crystal  symmetry  functional  atomic volume [Å³ per atom]
CaPtS$_3$  P6$_3$/mmc, hexagonal  GGA-PBEsol  21